Relaxed structures from a DFT study of Re on Hf's site in HfZrO4 (P-1)

They can include metastable forms and reference structures, such as a clean host or a free molecule. Learned potentials proposed many of the starting structures, and made any amorphous part.

A periodic cell (Hf11O48ReZr12, charge -2, atomic moments summing to 1 μB), relaxed in r2SCAN with forces of up to 0.16 eV/Å left:
72
Lattice="-6.0065 5.1987 -5.2178 -6.0416 -5.2094 -5.2139 -3.3502 0.0228 10.493" pbc="T T T"
O -8.556 -0.852 -7.067
Zr -10.276 0.294 -6.718
Hf -7.37 -2.36 -6.341
Hf -7.33 2.851 -6.283
O -9.037 1.755 -5.977
O -10.926 -1.249 -5.316
O -6.373 -3.914 -5.072
O -6.25 1.28 -5.098
O -11.348 1.327 -5.005
O -8.136 -1.693 -4.467
O -8.087 3.506 -4.406
Hf -9.821 -2.809 -4.134
Hf -9.776 2.398 -4.069
Zr -6.871 -0.282 -3.686
Zr -12.034 -0.204 -3.646
O -8.584 0.909 -3.372
O -5.353 -1.425 -2.755
O -10.451 -1.347 -2.72
O -5.305 3.819 -2.709
O -5.813 1.332 -2.482
O -10.888 1.36 -2.424
O -6.001 -4.031 -2.261
O -12.835 -1.027 -1.878
O -7.667 -0.939 -1.817
O -2.479 -0.841 -1.765
O -7.69 4.25 -1.82
Zr -4.237 0.193 -1.525
Zr -9.332 0.255 -1.471
Zr -14.458 0.313 -1.384
Hf -6.455 -2.414 -1.09
Hf -6.432 2.843 -1.081
O -3.057 1.761 -0.828
O -8.194 -3.491 -0.723
O -8.091 1.702 -0.737
O -12.82 1.126 -0.556
O -4.902 -1.269 -0.109
O -10.073 -1.247 -0.11
O -5.347 1.295 0.136
O -10.376 1.32 0.206
O -12.377 -1.715 0.825
O -7.26 -1.663 0.782
O -7.222 3.573 0.757
Hf -8.95 -2.769 1.127
Hf -8.894 2.443 1.138
Zr -6.018 -0.223 1.536
Zr -0.849 -0.177 1.55
Zr -11.259 -0.134 1.507
O -2.625 0.913 1.823
O -12.967 0.979 1.874
O -7.702 0.962 1.866
O -7.706 -4.177 1.951
O -9.61 -1.29 2.492
O -4.461 -1.326 2.508
O -9.53 3.904 2.556
O -10.086 -3.795 2.766
O -10.059 1.416 2.785
O -4.932 1.363 2.758
O -6.8 -0.921 3.413
Zr -3.348 0.222 3.728
Zr -8.495 0.27 3.72
Hf -5.572 2.829 4.147
Hf -5.678 -2.403 4.273
O -7.257 1.701 4.494
O -3.982 -1.265 5.137
O -9.138 -1.219 5.1
O -9.095 3.951 5.182
O -4.466 1.305 5.378
Re -7.918 -2.794 5.901
O -6.253 -1.677 6.138
Hf -8.033 2.393 6.362
Zr -5.09 -0.176 6.799
O -6.851 0.902 7.077

A periodic cell (Hf23O96ReZr24, charge +3), relaxed in r2SCAN:
144
Lattice="4.2063 -10.4216 -5.2528 -4.2767 -10.3946 5.2606 -6.9153 -0.0147 -10.4522" pbc="T T T"
Zr -3.654 -10.701 -14.154
O -2.452 -9.042 -13.02
O -4.319 -11.298 -12.256
O -4.227 -6.094 -12.298
Zr -0.952 -10.249 -11.943
Hf -3.168 -12.835 -11.546
Hf -3.189 -7.638 -11.511
O -4.886 -13.894 -11.276
O -4.87 -8.704 -11.259
O -6.729 -11.726 -10.572
O -1.597 -11.699 -10.577
O -6.692 -6.498 -10.578
O -6.725 -1.256 -10.572
O -6.682 -16.989 -10.549
O -2.076 -9.16 -10.369
O -7.102 -19.476 -10.209
O -3.908 -6.965 -9.659
O -4.131 -17.449 -9.612
O -3.916 -12.19 -9.645
Re -5.651 -18.471 -9.359
Hf -5.643 -13.248 -9.383
Hf -5.634 -8.042 -9.368
Hf -0.492 -8.036 -9.402
Hf -5.597 -2.821 -9.376
Zr -7.906 -15.833 -8.963
Zr -2.711 -5.43 -8.958
Zr -2.699 -15.791 -8.9
Zr -7.855 -10.659 -8.944
Zr -2.735 -10.655 -8.931
Zr -7.829 -5.428 -8.94
O -4.474 -14.799 -8.688
O -4.471 -9.56 -8.662
O 0.679 -9.535 -8.684
O -4.433 -4.321 -8.662
O -6.193 -17.136 -8.119
O -6.286 -11.798 -7.951
O -1.142 -11.797 -7.964
O -1.141 -6.574 -8.001
O -6.222 -1.349 -7.953
O -6.251 -6.578 -7.947
O -6.754 -14.313 -7.727
O -1.662 -14.299 -7.749
O -6.779 -9.059 -7.719
O -1.633 -9.071 -7.745
O -6.737 -3.852 -7.722
O -3.47 -16.523 -7.054
O 1.683 -11.315 -7.064
O -8.572 -11.272 -7.003
O -3.447 -11.296 -7.018
O -8.551 -6.102 -6.991
O -3.444 -6.088 -7.037
Zr -0.041 -10.201 -6.767
Zr -5.152 -15.369 -6.727
Zr -5.169 -10.201 -6.748
Zr -5.155 -4.981 -6.746
Hf -7.366 -7.608 -6.354
Hf -2.291 -18.026 -6.313
Hf -7.399 -12.815 -6.307
Hf -2.256 -12.801 -6.316
Hf -2.272 -7.605 -6.333
O -4.024 -19.11 -6.055
O -9.118 -13.873 -6.018
O -3.985 -13.891 -6.037
O -4.017 -8.662 -6.036
O 1.193 -8.718 -6.036
O -3.966 -3.458 -6.045
O -9.188 -8.606 -5.931
O -5.876 -16.894 -5.394
O -0.7 -11.696 -5.35
O -0.695 -6.5 -5.367
O -0.72 -16.905 -5.347
O -5.827 -11.691 -5.326
O -5.948 -6.49 -5.299
O -6.313 -14.321 -5.101
O -1.186 -14.344 -5.135
O -6.355 -9.127 -5.099
O -1.164 -9.133 -5.131
O -6.269 -3.919 -5.1
O -1.164 -3.927 -5.135
O 2.13 -6.945 -4.476
O -3.006 -1.715 -4.459
O -3.061 -17.355 -4.441
O -3.022 -12.158 -4.429
O 2.101 -12.173 -4.436
O -8.18 -12.086 -4.426
O -3.031 -6.939 -4.435
Hf 0.372 -13.239 -4.15
Hf 0.401 -8.031 -4.16
Hf -4.73 -13.238 -4.125
Hf -4.729 -8.025 -4.127
Hf -4.692 -2.818 -4.135
Zr -1.851 -15.839 -3.727
Zr -6.887 -10.666 -3.716
Zr -1.835 -10.633 -3.718
Zr -1.811 -5.436 -3.723
O -8.78 -9.403 -3.501
O -3.583 -14.75 -3.432
O 1.563 -14.749 -3.441
O -3.575 -9.536 -3.427
O 1.598 -9.522 -3.43
O -3.538 -4.325 -3.424
O -0.269 -16.97 -2.73
O -5.383 -11.766 -2.727
O -0.245 -11.765 -2.738
O -5.36 -6.57 -2.712
O -0.208 -6.562 -2.746
O -5.888 -14.252 -2.485
O -0.752 -14.263 -2.517
O -5.889 -9.067 -2.487
O -0.728 -9.057 -2.51
O -0.694 -3.853 -2.509
O -0.759 -19.476 -2.448
O -2.579 -16.499 -1.807
O -7.712 -11.255 -1.835
O -2.553 -11.287 -1.797
O -2.523 -6.087 -1.801
Zr -4.317 -15.39 -1.51
Zr 0.847 -15.401 -1.547
Zr -4.268 -10.177 -1.493
Zr 0.827 -10.203 -1.527
Zr -4.245 -4.996 -1.502
Zr 0.88 -4.989 -1.536
Hf -1.43 -17.978 -1.111
Hf -6.525 -12.786 -1.074
Hf -1.394 -12.807 -1.101
Hf -1.358 -7.593 -1.091
Hf -1.359 -2.401 -1.095
O -3.11 -13.882 -0.801
O -3.076 -8.669 -0.785
O -3.065 -3.474 -0.793
O -4.952 -11.682 -0.103
O -0.292 -14.372 0.089
O -0.273 -9.143 0.108
O -0.241 -3.919 0.105
O -5.399 -9.116 0.15
O -2.14 -12.149 0.811
O -2.102 -6.936 0.814
Hf -3.867 -13.216 1.087
Hf -3.824 -8.003 1.109
Zr -6.081 -10.615 1.542
O -2.679 -14.74 1.792
O -2.648 -9.506 1.841
O -4.478 -11.749 2.516
Zr -3.396 -10.229 3.693

A periodic cell (Hf23O96ReZr24, charge +1, atomic moments summing to 1.9 μB), relaxed in r2SCAN:
144
Lattice="4.2063 -10.4216 -5.2528 -4.2767 -10.3946 5.2606 -6.9153 -0.0147 -10.4522" pbc="T T T"
Zr -3.62 -10.676 -14.183
O -2.47 -9.02 -13.062
O -4.311 -11.289 -12.261
O -4.275 -6.092 -12.268
Zr -0.92 -10.202 -12
Hf -3.142 -7.608 -11.552
Hf -3.155 -12.818 -11.55
O -4.877 -13.893 -11.269
O -4.851 -8.688 -11.273
O -6.722 -11.712 -10.567
O -1.587 -11.701 -10.59
O -6.697 -6.5 -10.568
O -6.702 -1.29 -10.573
O -6.689 -16.96 -10.532
O -2.065 -9.152 -10.388
O -3.914 -12.17 -9.654
O -3.894 -6.959 -9.663
O -4.026 -17.4 -9.611
Re -5.668 -18.451 -9.387
Hf -5.634 -13.244 -9.369
Hf -5.612 -8.034 -9.368
Hf -0.485 -8.037 -9.392
Hf -5.596 -2.83 -9.368
Zr -2.72 -10.65 -8.951
Zr -7.861 -15.86 -8.926
Zr -2.743 -15.842 -8.921
Zr -7.846 -10.647 -8.924
Zr -7.825 -5.443 -8.925
Zr -2.701 -5.438 -8.945
O -4.458 -14.75 -8.654
O -4.455 -9.553 -8.661
O 0.682 -9.551 -8.682
O -4.433 -4.342 -8.658
O -6.23 -17.025 -7.982
O -1.136 -11.785 -7.97
O -1.121 -6.576 -7.975
O -6.229 -1.357 -7.958
O -6.27 -11.784 -7.949
O -6.246 -6.581 -7.941
O -6.763 -14.284 -7.712
O -1.647 -14.284 -7.738
O -6.766 -9.058 -7.703
O -1.625 -9.069 -7.747
O -6.734 -3.856 -7.714
O -3.447 -16.495 -7.015
O -8.569 -11.282 -6.994
O -3.438 -11.296 -7.026
O 1.696 -11.304 -7.045
O -8.552 -6.114 -6.993
O -3.429 -6.09 -7.023
Zr -0.038 -10.206 -6.763
Zr -5.173 -15.395 -6.731
Zr -5.165 -10.2 -6.739
Zr -5.155 -4.99 -6.737
Hf -2.284 -18.018 -6.31
Hf -7.401 -12.81 -6.295
Hf -2.268 -12.811 -6.317
Hf -7.373 -7.612 -6.299
Hf -2.257 -7.607 -6.324
O -4.004 -19.092 -6.024
O -9.123 -13.876 -6.008
O -3.991 -13.882 -6.025
O -3.984 -8.673 -6.03
O 1.172 -8.693 -6.05
O -3.961 -3.468 -6.038
O -9.127 -8.677 -5.909
O -0.699 -11.702 -5.35
O -0.685 -6.499 -5.352
O -5.855 -16.893 -5.337
O -0.714 -16.906 -5.339
O -5.835 -11.689 -5.325
O -5.881 -6.499 -5.313
O -6.311 -14.334 -5.095
O -1.179 -14.347 -5.117
O -6.306 -9.132 -5.096
O -1.159 -9.139 -5.124
O -6.277 -3.934 -5.094
O -1.146 -3.933 -5.123
O 2.133 -6.952 -4.452
O -3.041 -17.361 -4.413
O -3.021 -12.155 -4.42
O 2.112 -12.169 -4.435
O -8.159 -12.139 -4.399
O -3.012 -6.949 -4.423
O -2.99 -1.742 -4.43
Hf 0.409 -8.03 -4.153
Hf -4.739 -13.226 -4.123
Hf 0.387 -13.238 -4.146
Hf -4.722 -8.029 -4.123
Hf -4.705 -2.821 -4.133
Zr -1.846 -15.841 -3.705
Zr -6.956 -10.627 -3.701
Zr -1.824 -10.639 -3.711
Zr -1.808 -5.435 -3.713
O 1.567 -14.751 -3.435
O -3.576 -14.743 -3.421
O -8.707 -9.483 -3.421
O -3.555 -9.539 -3.421
O 1.586 -9.541 -3.446
O -3.539 -4.334 -3.425
O -0.258 -16.976 -2.715
O -5.384 -11.76 -2.717
O -0.237 -11.772 -2.733
O -5.358 -6.565 -2.712
O -0.216 -6.568 -2.737
O -0.76 -19.476 -2.475
O -5.881 -14.254 -2.475
O -0.74 -14.266 -2.497
O -5.861 -9.057 -2.476
O -0.724 -9.059 -2.5
O -0.704 -3.857 -2.503
O -2.561 -16.49 -1.782
O -7.69 -11.265 -1.786
O -2.543 -11.289 -1.789
O -2.525 -6.086 -1.791
Zr -4.298 -15.392 -1.499
Zr 0.853 -15.4 -1.524
Zr -4.272 -10.189 -1.498
Zr 0.855 -10.191 -1.524
Zr -4.257 -4.99 -1.503
Zr 0.88 -4.987 -1.528
Hf -1.405 -18.001 -1.083
Hf -6.516 -12.791 -1.065
Hf -1.379 -12.804 -1.085
Hf -1.357 -7.597 -1.082
Hf -1.35 -2.403 -1.089
O -3.099 -13.875 -0.792
O -3.074 -8.675 -0.78
O -3.065 -3.471 -0.793
O -4.943 -11.687 -0.093
O -0.271 -19.517 0.149
O -0.283 -14.365 0.111
O -5.395 -9.125 0.147
O -0.26 -9.136 0.118
O -0.25 -3.929 0.115
O -2.126 -12.144 0.82
O -2.105 -6.941 0.819
Hf -3.846 -13.224 1.104
Hf -3.826 -8.012 1.116
Zr -6.072 -10.624 1.547
O -2.67 -14.738 1.812
O -2.645 -9.507 1.853
O -4.477 -11.757 2.525
Zr -3.394 -10.207 3.729

A periodic cell (Hf23O96ReZr24, charge -1, atomic moments summing to 1.9 μB), relaxed in r2SCAN:
144
Lattice="4.2063 -10.4216 -5.2528 -4.2767 -10.3946 5.2606 -6.9153 -0.0147 -10.4522" pbc="T T T"
Zr -3.568 -10.619 -14.168
O -2.639 -9.222 -12.817
O -4.368 -11.352 -12.266
O -4.31 -6.124 -12.264
Zr -0.938 -10.173 -12.007
Hf -3.158 -12.815 -11.557
Hf -3.135 -7.653 -11.56
O -4.874 -13.9 -11.258
O -4.889 -8.692 -11.252
O -6.726 -16.878 -10.593
O -6.726 -11.713 -10.558
O -1.596 -11.7 -10.581
O -6.704 -6.505 -10.566
O -6.675 -1.302 -10.562
O -2.031 -9.136 -10.307
Re -5.598 -18.384 -9.559
O -3.908 -12.169 -9.647
O -3.895 -6.971 -9.646
Hf -5.629 -13.252 -9.359
Hf -5.614 -8.044 -9.365
Hf -0.467 -8.038 -9.371
Hf -5.596 -2.835 -9.365
Zr -2.697 -5.455 -8.951
Zr -7.838 -15.898 -8.916
Zr -2.718 -15.853 -8.943
Zr -7.854 -10.649 -8.917
Zr -2.709 -10.649 -8.938
Zr -7.827 -5.445 -8.929
O -4.471 -14.768 -8.658
O -4.445 -9.557 -8.657
O 0.696 -9.557 -8.671
O -4.424 -4.349 -8.663
O -1.127 -11.78 -7.965
O -1.11 -6.575 -7.965
O -6.221 -1.391 -7.95
O -6.28 -17.064 -7.943
O -6.267 -11.788 -7.945
O -6.237 -6.573 -7.947
O -6.766 -14.288 -7.708
O -1.624 -14.26 -7.727
O -6.747 -9.066 -7.711
O -1.61 -9.067 -7.715
O -6.734 -3.87 -7.716
O -3.437 -16.491 -7.014
O -8.57 -11.299 -6.997
O -3.432 -11.298 -7.015
O 1.702 -11.301 -7.041
O -8.548 -6.096 -7.014
O -3.409 -6.091 -7.021
Zr -0.031 -10.201 -6.751
Zr -5.185 -15.428 -6.743
Zr -5.164 -10.203 -6.733
Zr -5.137 -4.983 -6.741
Hf -2.286 -18.013 -6.317
Hf -7.398 -12.813 -6.296
Hf -2.271 -12.815 -6.311
Hf -7.341 -7.582 -6.305
Hf -2.247 -7.606 -6.312
O -9.084 -8.681 -6.055
O 1.143 -8.669 -6.061
O -3.998 -19.078 -6.002
O -9.117 -13.886 -6.01
O -3.993 -13.887 -6.031
O -3.966 -8.683 -6.028
O -3.946 -3.466 -6.035
O -5.844 -16.904 -5.319
O -0.712 -16.902 -5.347
O -5.837 -11.694 -5.332
O -0.698 -11.699 -5.343
O -5.77 -6.485 -5.343
O -0.681 -6.49 -5.348
O -6.312 -14.348 -5.095
O -1.171 -14.343 -5.116
O -6.287 -9.128 -5.107
O -1.161 -9.144 -5.107
O -6.262 -3.926 -5.105
O -1.14 -3.937 -5.117
O 2.122 -6.953 -4.452
O -3.026 -17.356 -4.408
O -8.155 -12.162 -4.4
O -3.024 -12.158 -4.414
O 2.121 -12.157 -4.436
O -2.994 -6.957 -4.41
O -8.061 -6.931 -4.41
O -2.982 -1.744 -4.425
Hf 0.409 -13.226 -4.15
Hf -4.753 -13.225 -4.129
Hf -4.72 -8.027 -4.125
Hf 0.413 -8.035 -4.149
Hf -4.704 -2.814 -4.134
Zr -1.838 -15.839 -3.704
Zr -7.008 -10.602 -3.681
Zr -1.825 -10.643 -3.702
Zr -1.803 -5.434 -3.707
O 1.569 -14.748 -3.452
O -3.572 -14.735 -3.422
O -8.693 -9.483 -3.393
O -3.551 -9.541 -3.423
O 1.566 -9.546 -3.441
O -3.533 -4.332 -3.427
O -0.256 -16.978 -2.739
O -5.374 -11.762 -2.71
O -0.246 -11.778 -2.732
O -5.33 -6.563 -2.709
O -0.221 -6.574 -2.733
O -0.764 -19.47 -2.507
O -5.879 -14.255 -2.477
O -0.738 -14.259 -2.495
O -0.735 -9.062 -2.493
O -5.845 -9.049 -2.474
O -0.701 -3.859 -2.498
O -2.565 -16.481 -1.788
O -7.683 -11.28 -1.775
O -2.545 -11.292 -1.782
O -2.521 -6.079 -1.784
Zr -4.292 -15.388 -1.502
Zr 0.847 -15.386 -1.526
Zr -4.277 -10.192 -1.504
Zr 0.857 -10.202 -1.523
Zr -4.255 -4.983 -1.502
Zr 0.889 -4.995 -1.53
Hf -1.388 -18.011 -1.078
Hf -6.506 -12.783 -1.069
Hf -1.373 -12.805 -1.075
Hf -1.359 -7.601 -1.081
Hf -1.337 -2.39 -1.073
O -3.096 -13.873 -0.787
O -3.081 -8.67 -0.796
O -3.057 -3.462 -0.798
O -4.933 -11.687 -0.089
O -0.391 -19.528 0.086
O -0.283 -14.341 0.123
O -5.399 -9.133 0.137
O -0.283 -9.137 0.127
O -0.247 -3.931 0.116
O -2.129 -12.154 0.826
O -2.109 -6.948 0.818
Hf -3.841 -13.235 1.117
Hf -3.832 -8.021 1.106
Zr -6.058 -10.629 1.552
O -2.666 -14.746 1.817
O -2.667 -9.536 1.817
O -4.476 -11.764 2.532
Zr -3.399 -10.186 3.752

A periodic cell (Hf23O96ReZr24, charge -2, atomic moments summing to 1 μB), relaxed in r2SCAN with forces of up to 0.10 eV/Å left:
144
Lattice="4.2063 -10.4216 -5.2528 -4.2767 -10.3946 5.2606 -6.9153 -0.0147 -10.4522" pbc="T T T"
Zr -3.542 -10.612 -14.168
O -2.532 -9.083 -12.937
O -4.382 -6.147 -12.26
O -4.325 -11.307 -12.245
Zr -0.919 -10.177 -12.032
Hf -3.155 -12.813 -11.553
Hf -3.112 -7.601 -11.57
O -4.884 -13.882 -11.267
O -4.855 -8.692 -11.261
O -6.719 -16.981 -10.577
O -6.725 -11.714 -10.559
O -1.581 -11.697 -10.587
O -6.708 -6.504 -10.56
O -6.665 -1.336 -10.542
O -2.032 -9.141 -10.351
Re -5.693 -18.756 -9.778
O -3.882 -6.956 -9.651
O -3.901 -12.177 -9.64
Hf -5.638 -13.244 -9.364
Hf -5.598 -8.039 -9.379
Hf -0.467 -8.04 -9.382
Hf -5.588 -2.824 -9.364
Zr -2.784 -15.918 -8.96
Zr -2.697 -10.649 -8.955
Zr -7.832 -15.908 -8.893
Zr -7.869 -10.637 -8.903
Zr -7.822 -5.437 -8.922
Zr -2.688 -5.446 -8.941
O -4.48 -14.775 -8.673
O 0.688 -9.565 -8.686
O -4.415 -9.547 -8.669
O -4.416 -4.349 -8.655
O -6.249 -11.761 -7.952
O -1.123 -11.785 -7.969
O -6.211 -6.556 -7.955
O -1.101 -6.579 -7.958
O -6.194 -1.37 -7.933
O -6.354 -16.887 -7.826
O -1.635 -14.273 -7.735
O -6.775 -14.231 -7.717
O -1.614 -9.066 -7.735
O -6.699 -9.049 -7.737
O -6.724 -3.85 -7.718
O -3.447 -16.49 -7.01
O -8.571 -11.287 -6.986
O -3.417 -11.288 -7.024
O 1.695 -11.287 -7.031
O -3.399 -6.082 -7.011
O -8.501 -6.043 -6.983
Zr -0.033 -10.196 -6.755
Zr -5.21 -15.424 -6.748
Zr -5.152 -10.197 -6.747
Zr -5.133 -4.972 -6.74
Hf -2.281 -18.013 -6.324
Hf -7.409 -12.792 -6.302
Hf -2.27 -12.818 -6.318
O -8.953 -8.652 -6.256
Hf -7.29 -7.559 -6.306
Hf -2.237 -7.602 -6.314
O 1.082 -8.62 -6.092
O -3.992 -19.077 -6.028
O -9.116 -13.889 -6.001
O -3.991 -13.869 -6.038
O -3.952 -8.674 -6.034
O -3.945 -3.459 -6.031
O -0.714 -16.897 -5.352
O -5.822 -16.903 -5.288
O -5.821 -11.696 -5.335
O -0.695 -11.697 -5.346
O -5.743 -6.472 -5.322
O -0.69 -6.475 -5.345
O -6.305 -14.351 -5.098
O -1.172 -14.338 -5.114
O -6.255 -9.14 -5.114
O -1.173 -9.142 -5.108
O -6.276 -3.939 -5.101
O -1.136 -3.925 -5.111
O 2.102 -6.929 -4.461
O -3.02 -17.364 -4.409
O -8.119 -12.196 -4.382
O -3.016 -12.155 -4.416
O 2.126 -12.156 -4.428
O -8.083 -7.058 -4.404
O -2.988 -6.961 -4.404
O -2.979 -1.751 -4.413
Hf 0.415 -8.03 -4.152
Hf -4.74 -13.228 -4.139
Hf 0.419 -13.225 -4.145
Hf -4.709 -8.03 -4.123
Hf -4.713 -2.823 -4.132
Zr -1.835 -15.833 -3.707
Zr -6.961 -10.625 -3.698
Zr -1.813 -10.645 -3.703
Zr -1.802 -5.429 -3.705
O -8.683 -9.612 -3.469
O 1.564 -14.755 -3.438
O -3.572 -14.736 -3.428
O -3.545 -9.548 -3.423
O 1.552 -9.54 -3.431
O -3.538 -4.335 -3.429
O -0.247 -16.965 -2.74
O -5.352 -11.774 -2.705
O -0.237 -11.777 -2.728
O -5.352 -6.57 -2.711
O -0.236 -6.574 -2.734
O -0.771 -19.442 -2.534
O -5.874 -14.254 -2.472
O -0.735 -14.264 -2.49
O -5.841 -9.056 -2.481
O -0.743 -9.06 -2.489
O -0.719 -3.858 -2.491
O -2.568 -16.463 -1.8
O -7.653 -11.26 -1.76
O -2.537 -11.294 -1.779
O -2.53 -6.078 -1.782
Zr -4.291 -15.382 -1.497
Zr 0.852 -15.419 -1.506
Zr -4.272 -10.193 -1.5
Zr 0.867 -10.188 -1.523
Zr -4.264 -4.976 -1.507
Zr 0.874 -4.984 -1.524
Hf -1.407 -17.999 -1.094
Hf -6.501 -12.779 -1.056
Hf -1.366 -12.81 -1.072
Hf -1.355 -7.598 -1.079
Hf -1.329 -2.372 -1.066
O -3.096 -13.87 -0.784
O -3.083 -8.661 -0.804
O -3.06 -3.459 -0.796
O -4.93 -11.684 -0.081
O -0.667 -19.597 0.051
O -0.279 -14.38 0.122
O -5.402 -9.13 0.126
O -0.269 -9.136 0.12
O -0.25 -3.936 0.122
O -2.117 -12.162 0.831
O -2.105 -6.944 0.828
Hf -3.836 -13.226 1.134
Hf -3.828 -8.026 1.106
Zr -6.05 -10.626 1.559
O -2.67 -14.731 1.831
O -2.682 -9.548 1.783
O -4.498 -11.769 2.544
Zr -3.403 -10.109 3.823

A periodic cell (Hf23O96ReZr24, atomic moments summing to 2.9 μB), relaxed in r2SCAN with forces of up to 0.11 eV/Å left:
144
Lattice="4.2063 -10.4216 -5.2528 -4.2767 -10.3946 5.2606 -6.9153 -0.0147 -10.4522" pbc="T T T"
Zr -3.587 -10.632 -14.156
O -2.648 -9.224 -12.812
O -4.374 -11.355 -12.268
O -4.298 -6.11 -12.266
Zr -0.959 -10.172 -11.997
Hf -3.162 -12.818 -11.556
Hf -3.145 -7.654 -11.56
O -4.876 -13.907 -11.259
O -4.894 -8.691 -11.253
O -6.695 -16.908 -10.572
O -6.73 -11.718 -10.56
O -1.601 -11.694 -10.584
O -6.706 -6.501 -10.568
O -6.688 -1.286 -10.568
O -2.036 -9.135 -10.308
O -3.877 -17.351 -9.662
Re -5.568 -18.351 -9.556
O -3.913 -12.172 -9.647
O -3.898 -6.971 -9.65
Hf -5.633 -13.253 -9.365
Hf -5.615 -8.044 -9.37
Hf -0.472 -8.033 -9.374
Hf -5.601 -2.83 -9.367
Zr -2.703 -5.451 -8.957
Zr -7.853 -15.877 -8.911
Zr -2.707 -15.824 -8.931
Zr -7.855 -10.652 -8.925
Zr -2.714 -10.649 -8.937
Zr -7.826 -5.442 -8.931
O -4.465 -14.77 -8.661
O -4.45 -9.558 -8.657
O 0.694 -9.548 -8.669
O -4.427 -4.339 -8.665
O -6.277 -17.087 -7.976
O -1.13 -11.78 -7.963
O -1.116 -6.57 -7.971
O -6.271 -11.792 -7.948
O -6.234 -6.573 -7.95
O -6.23 -1.39 -7.948
O -6.764 -14.294 -7.711
O -1.635 -14.268 -7.731
O -6.75 -9.064 -7.716
O -1.612 -9.066 -7.716
O -6.735 -3.87 -7.716
O -3.441 -16.491 -7.021
O -8.574 -11.295 -7.003
O -3.437 -11.297 -7.015
O 1.696 -11.302 -7.047
O -8.546 -6.103 -7.011
O -3.414 -6.085 -7.024
Zr -0.035 -10.203 -6.754
Zr -5.18 -15.42 -6.738
Zr -5.164 -10.202 -6.735
Zr -5.136 -4.976 -6.742
Hf -2.291 -18.013 -6.313
Hf -7.401 -12.812 -6.298
Hf -2.274 -12.813 -6.31
Hf -7.322 -7.583 -6.331
Hf -2.25 -7.603 -6.316
O -4.007 -19.08 -6.012
O -9.122 -13.88 -6.011
O -3.997 -13.888 -6.029
O -9.063 -8.686 -6.031
O -3.974 -8.676 -6.03
O 1.167 -8.685 -6.05
O -3.954 -3.455 -6.04
O -0.68 -6.491 -5.351
O -5.849 -16.899 -5.333
O -0.714 -16.9 -5.345
O -5.845 -11.686 -5.328
O -0.703 -11.698 -5.344
O -5.799 -6.479 -5.335
O -6.314 -14.34 -5.098
O -1.176 -14.342 -5.118
O -6.297 -9.12 -5.105
O -1.156 -9.138 -5.111
O -6.266 -3.921 -5.099
O -1.149 -3.93 -5.124
O 2.134 -6.952 -4.457
O -3.032 -17.352 -4.412
O -3.029 -12.155 -4.417
O 2.114 -12.158 -4.437
O -8.166 -12.141 -4.406
O -3 -6.952 -4.414
O -2.99 -1.731 -4.436
Hf -4.753 -13.222 -4.127
Hf 0.4 -13.223 -4.15
Hf -4.72 -8.023 -4.126
Hf 0.41 -8.032 -4.148
Hf -4.702 -2.807 -4.135
Zr -1.841 -15.836 -3.705
Zr -7.002 -10.602 -3.697
Zr -1.83 -10.638 -3.705
Zr -1.805 -5.43 -3.712
O -3.575 -14.735 -3.421
O 1.568 -14.746 -3.446
O -8.749 -9.456 -3.43
O -3.557 -9.536 -3.422
O 1.567 -9.542 -3.441
O -3.538 -4.328 -3.428
O -0.261 -16.979 -2.727
O -0.254 -11.773 -2.734
O -5.392 -11.749 -2.722
O -5.343 -6.558 -2.713
O -0.219 -6.569 -2.736
O -0.76 -19.474 -2.48
O -0.738 -14.26 -2.498
O -5.881 -14.248 -2.48
O -0.737 -9.058 -2.497
O -5.865 -9.046 -2.48
O -0.704 -3.855 -2.502
O -2.562 -16.487 -1.784
O -7.701 -11.264 -1.802
O -2.553 -11.289 -1.785
O -2.523 -6.077 -1.788
Zr -4.301 -15.385 -1.503
Zr 0.851 -15.385 -1.537
Zr -4.281 -10.186 -1.504
Zr 0.847 -10.202 -1.524
Zr -4.252 -4.983 -1.501
Zr 0.884 -4.991 -1.53
Hf -1.402 -18.006 -1.081
Hf -6.518 -12.772 -1.08
Hf -1.382 -12.806 -1.081
Hf -1.362 -7.599 -1.083
Hf -1.343 -2.39 -1.077
O -3.101 -13.875 -0.79
O -3.086 -8.667 -0.793
O -3.061 -3.462 -0.797
O -4.942 -11.683 -0.096
O -0.288 -14.356 0.115
O -5.402 -9.125 0.144
O -0.286 -9.14 0.123
O -0.25 -3.928 0.115
O -0.278 -19.502 0.151
O -2.133 -12.151 0.82
O -2.111 -6.944 0.818
Hf -3.849 -13.229 1.11
Hf -3.831 -8.015 1.109
Zr -6.066 -10.623 1.549
O -2.671 -14.742 1.813
O -2.665 -9.53 1.823
O -4.478 -11.757 2.527
Zr -3.392 -10.199 3.736
